Pt1 Rh1 Y1 (space group Imma)
functional: MACE-MPA-0 (machine-learned potential)
remark: without LO-TO splitting
highest-frequency Γ mode without LO–TO splitting: 231 cm^-1

Hf1 Nb1 Te6 Zr1 (space group P3m1), +1.6% biaxial strain parallel to (0001), zero out-of-plane strain
functional: vdW-DF3-opt2
electronic density of states near the Fermi level (within about 0.2 eV): 0.491 states/eV per atom

H2 Hf1 Se1 (space group R-3m)
functional: optB88-vdW
remark: without LO-TO splitting
highest-frequency Γ mode without LO–TO splitting: 1317 cm^-1

Cd2Zr3O8 (space group C2/m), -1.6% uniaxial strain along [001]
functional: r²SCAN
εs: 18